When a (110)-oriented surface of PtSi (platinum silicide) (space group #140) (11.6 Å film) is calculated with r2SCAN+SOC, the calculated band gap is 0.00 eV. Measurements on bulk PtSi (phase not stated) find a band gap of 0 eV (metallic, no gap).